First-principles data

Task: estimate the HSE06 result for the (10-11) surface of Co2AgSn4 [R-3m] (7.1 Å film).
Answer: theoretical Eg 0.0 eV

Task: estimate the BEEF-vdW result for a neutral O vacancy in K3CoN6O12 [Fm-3] (44-atom cell, from the pure elements) (remark: doubtful: it includes the strain energy of another functional's geometry).
Answer: formation enthalpy 1.8 eV

Task: estimate the PBEsol+DMFT result for Mn substituting for Mo in TaMoN [P4/nmm] (1 in 8).
Answer: maximum long-time d-shell magnetic moment in the paramagnetic phase 0.307 μB and largest instantaneous d-shell magnetic moment 1.950 μB

Task: estimate the BEEF-vdW result for Y4GeBiTe2 [P2/m].
Answer: V/N 30 Å^3/atom

Task: estimate the LDA result for a neutral gallium-on-silicon antisite (4-fold site) in lanthanum nickel gallium silicide La2Ni4GaSi3 [P-4m2, No. 115] (30-atom simulation cell).
Answer: DOS near EF (about ±0.4 eV) 0.730 states/eV per atom

Task: estimate the rVV10 result for Mo2S3Te [Pmc21] (remark: doubtful).
Answer: conduction-band effective mass 0.66 m_e

Task: estimate the TPSS result for Ge1 Os2 Si1 [P2_1, No. 4].
Answer: 50th-percentile optical transition energy 2.513 eV

Q: What does r2SCAN+SOC give for gold-site gallium in intermetallic Sc2AuAg3 [P4mm, No. 99] (1 in every 4 substituted) (remark: doubtful)?
A: The substitution energy is 0.8 eV.

Q: What does WC give for the (110) surface of TaNbWRu [F-43m] (4.5 Å film)?
A: The E_vac − EF is 4.2 eV.

Q: What does rVV10 give for a neutral bromine-on-iodine antisite in Br1 Cl2 I1 Mn2 [Cm, No. 8] (24-atom host supercell, chemical potentials taken from the elemental phases)?
A: The formation enthalpy is -0.6 eV.

Q: What does r2SCAN+D3(BJ) give for the titanium aluminum chloride TiAl2Cl8 [C2/c, No. 15]?
A: The maximum local spin moment is 1.641 μB.

Task: estimate the PBEsol result for tin-site indium (7-fold site) in intermetallic Pt3Sn2 [Cmcm, No. 63] (1 in every 12 substituted).
Answer: substitution energy 0.4 eV

Q: What does HSEsol give for a neutral gallium vacancy in vanadium gallium carbide V3GaC2 [P6_3/mmc, No. 194] (48-atom simulation cell)?
A: The DOS near EF (about ±0.4 eV) is 0.396 states/eV per atom.

Task: estimate the MACE-MPA-0 (machine-learned potential) result for Mg8Au3Sn2 [Cmmm].
Answer: V/N 23 Å^3/atom

Task: estimate the LDA result for a substitutional arsenic atom in gold [Im-3m, No. 229] (1 in every 32 substituted).
Answer: DOS near EF (about ±0.4 eV) 0.305 states/eV per atom

Q: What does SevenNet-l3i5 (machine-learned potential) give for a neutral nickel vacancy (site 1 of 2) in D022 WNi3 (36-site supercell, μ_W at the W-rich limit)?
A: The formation enthalpy is 1.3 eV.

Q: What does optB88-vdW give for BaSrPdAg3Ga4 [I212121] (remark: doubtful: it includes the strain energy of another functional's geometry)?
A: The alloy formation enthalpy from the P-4m2 parent compounds Ba2PdAg3Ga4 and Sr2PdAg3Ga4 is 1.237 meV per atom.

Task: estimate the HSE06 result for intermetallic IrRh2Co4 [Imm2, No. 44].
Answer: DOS near EF (about ±0.4 eV) 0.498 states/eV per atom, spin polarization near the Fermi level -33.63 % and maximum local spin moment 2.288 μB

Q: What does r2SCAN give for La2Ni2Sn [P2/m]?
A: The length of lattice vector a is 4.171 Å, the b-axis length is 3.854 Å, the length of lattice vector c is 7.405 Å, the mass per unit volume is 7.472 g/cc, the mean nearest-neighbour (NN) spacing is 2.774 Å and the average nearest-neighbor distance around Ni (CN = 9) is 2.877 Å.

Task: estimate the HSE06 result for the (0001) surface of Ba3RuN3 [P63/m] (10.9 Å film).
Answer: conduction band minimum below the vacuum level 2.2 eV

Task: estimate the PBEsol result for intermetallic Ti3MoRu2(101) surface [P4/mmm, No. 123] (11.6 Å slab).
Answer: γ_surf 2.9 J/m2

Task: estimate the PET-MAD-S 1.6 (machine-learned potential) result for neutral carbon in an interstitial position in hafnium aluminum nitride Hf5Al2N3 [R-3m, No. 166] (40-atom host supercell, chemical potentials taken from the elemental phases).
Answer: formation enthalpy 0.7 eV

Q: What does r2SCAN give for W2Mo2RuRhCo10 [Imm2]?
A: The total magnetic moment per atom is 0.3 Bohr magnetons per atom.

Task: estimate the HSE06 result for Na substituting for Ca in CaF2 [Pnma] (1 in 8) (remark: doubtful: it includes the strain energy of another functional's geometry).
Answer: substitution energy 7.9 eV

Q: What does HSE06+D3(BJ) give for Mo2 Nb1 S1 Se5 [Cm, No. 8]?
A: The DOS near EF (about ±0.2 eV) is 0.261 states/eV per atom.

Task: estimate the LDA result for S substituting for N in Ta4Al2CN [P-3m1] (1 in 4).
Answer: DOS near EF (about ±0.4 eV) 0.373 states/eV per atom

Q: What does rev-vdW-DF2 give for HfZrTi2Sn2S12 [P1]?
A: The V/N is 22 Å^3/atom.

Q: What does HSE06 give for intermetallic FeRh2Co(100) surface [I-4m2, No. 119] (3.6 Å slab)?
A: The DOS near EF (about ±0.2 eV) is 0.472 states/eV per atom, the spin polarization near the Fermi level is -42.40 % and the maximum local spin moment is 3.504 μB.

Q: What does HSE06 give for Ba1 Cd1 O8 S1 Se1 [P1, No. 1] (remark: doubtful: it includes the strain energy of another functional's geometry)?
A: The alloy formation enthalpy from the R-3 parent compounds BaCdS2O8 and BaCdSe2O8 is 3.084 meV per atom.

Task: estimate the r2SCAN result for a neutral indium vacancy in intermetallic BaRuIn3 [Pm-3m, No. 221] (40-atom host supercell, chemical potentials taken from the elemental phases).
Answer: formation enthalpy 2.1 eV

Q: What does PET-OMat-S (machine-learned potential) give for intermetallic Sr2IrGa2 [C2/m, No. 12]?
A: The compression modulus is 39 GPa.

Task: estimate the HSE12s result for the (11-20) surface of Sc4Au2CuGa [R-3m] (7.0 Å film).
Answer: theoretical Eg 0.0 eV